{"compound": "zinc-blende InP", "space_group": "F-43m", "system": "Si on In's site next to a vacancy of P, charge 0, Cs symmetry, atom: the defect's Si, with 3 P as neighbours", "method": "DFT-r2SCAN", "Einstein frequency along the stiffest axis (all other atoms fixed) [cm-1]": 277, "Einstein-oscillator wavenumber ν̃_E for one atom vibrating along its second-stiffest axis in an otherwise rigid lattice [cm-1]": 270, "ν̃_E (softest axis, all other atoms fixed) [cm-1]": 250}
{"compound": "MgF₂", "space_group": "No. 136", "system": "rutile-type, [010] shear of (001) planes, otherwise stress-free", "method": "DFT-r2SCAN", "min. Mg-F distance at max. stress (neighbors defined at zero strain) [Å]": 1.94, "maximum Mg–F bond length at peak stress (bonds as defined in the unstrained crystal) [Å]": 2.11}